Calculated properties

With PET-OMat-S (machine-learned potential), we obtain for Fe5Ni2 [C2/m] a formation energy of 0.0 eV/atom.
Calculations on In₃Al₂BP₃Sb₃ [P31m, #157] with PBEsol yield a formation energy of -0.1 eV/atom.
With PW91, we obtain for Mg₂CdAs₂ [P4̄m2, #115] (remark: doubtful: it includes the strain energy of another functional's geometry) a formation energy of -0.4 eV/atom.
With SevenNet-l3i5 (machine-learned potential), we obtain for CuPt-ordered InGaSb2 [R3m] a formation energy of -0.1 eV/atom.
Calculations on Mg2GeO4 [I-42d] with MACE-MPA-0+D3(BJ) (machine-learned potential) yield a formation energy of -2.5 eV/atom.
Calculations on MgCdSn₂O₆ [R3, #146] with SevenNet-l3i5+D3(BJ) (machine-learned potential) yield a formation energy of -1.8 eV/atom.
With PBEsol, we obtain for Al4P2AsSb [R3m] a formation energy of -0.4 eV/atom.
With MACE-MPA-0 (machine-learned potential), we obtain for HfZrTi₂O₈ [C222, #21] a formation energy of -3.4 eV/atom.